crystal	symmetry	theory	mean distance from Mo to its 14 nearest neighbours [Å]
Mo$_3$W$_3$Al$_8$	Amm2	r²SCAN	2.878